Simulation summary

At the r²SCAN level, KAl(CO3)2 (R-3, No. 148) shows a modulus of elasticity in shear of 40 GPa and a Young's modulus of 100 GPa.

According to r2SCAN+rVV10, caesium nitrite (Cmcm, No. 63) has a modulus of elasticity in shear of 8 GPa and a Young's modulus of 22 GPa.

At the r2SCAN+rVV10 level, Ba2AuN (R-3m, No. 166) shows a modulus of elasticity in shear of 19 GPa and a Young's modulus of 49 GPa.

According to r²SCAN, TiCrP (Pnma, No. 62) has a modulus of elasticity in shear of 116 GPa and a Young's modulus of 278 GPa.

According to r²SCAN, Ta2V3B4 (P-6m2, No. 187) has a modulus of elasticity in shear of 218 GPa and a Young's modulus of 519 GPa.

According to r²SCAN, CrRh3 (P63/mmc, No. 194) has a modulus of elasticity in shear of 110 GPa and a Young's modulus of 284 GPa.

At the r²SCAN level, LuOs2 (P63/mmc, No. 194) shows a modulus of elasticity in shear of 56 GPa and a Young's modulus of 157 GPa.

At the r²SCAN level, C14 GdRu2 shows a modulus of elasticity in shear of 27 GPa and a Young's modulus of 77 GPa.